First-principles data

ScSbO3 [R-3, No. 148] was studied in DFT-PBEsol, where its electron band mass equals 0.74 m0.